Calculated properties

BaCaS2 (space group R-3m) by PET-OMat-S (machine-learned potential) → volume 28.2 Å3/atom
Fe$_{3}$MnB$_{2}$ (iron manganese boride) (space group Fmm2, orthorhombic) by hybrid DFT (HSE06) → volume 9.8 Å3/atom